With TASK, we obtain for inverse spinel Mg<sub>2</sub>SnO<sub>4</sub> (Imma) a calculated minimum vertical band gap of 4.682 eV.
Calculations on CsIrS2 (R3m, no. 160) with hybrid DFT (HSE06) yield a calculated minimum vertical band gap of 2.497 eV.
With hybrid DFT (HSE06), we obtain for cubic BaSiF<sub>6</sub> (Fm-3m) a calculated minimum vertical band gap of 9.179 eV.
Calculations on MgCdZn2Se4 (R3m) with hybrid DFT (HSE06) yield a calculated minimum vertical band gap of 2.013 eV.